| Crystal | Space group | Method | Result |
|---|---|---|---|
| ScYCSe | P$\bar{3}$m1 | r²SCAN | electronic DOS in a window of about ±0.2 eV centered on the Fermi energy 0.033 states/eV per atom |
| InTi$_{4}$GeN$_{2}$ | P$\bar{6}$m2 | r²SCAN | ρ$_{calc}$ 6.247 g/cm^3; average nearest-neighbour interatomic distance 2.277 Å; lattice parameter along the a axis 3.048 Å; c-axis length 13.45 Å; In-site bond length averaged over the 12 nearest neighbours 3.012 Å |